First-principles data

H/Si(110) (initially one H atop each surface Si) with 7.2 × 10¹⁴ cm⁻² of the H replaced by F, recoil ejection of SiF from the surface, kick along the outward normal to the group SiF as a whole, which has 3 Si-Si bonds to the surface and whose Si lies 1.33 Å below the highest atom, 1.25 nm² cell at 0 K, one trajectory after a recoil of 8.874 eV | r2SCAN molecular dynamics | magnetisation integrated within the SiF group's atomic spheres at t = 8.79 fs 0.00 μ_B | magnetisation integrated within the SiF group's atomic spheres at t = 17.79 fs 0.00 μ_B | magnetisation integrated within the SiF group's atomic spheres at t = 29.79 fs 0.00 μ_B | magnetisation integrated within the SiF group's atomic spheres at t = 41.79 fs 0.00 μ_B | magnetisation integrated within the SiF group's atomic spheres at t = 59.79 fs 0.00 μ_B | magnetisation integrated within the SiF group's atomic spheres at t = 82.29 fs 0.01 μ_B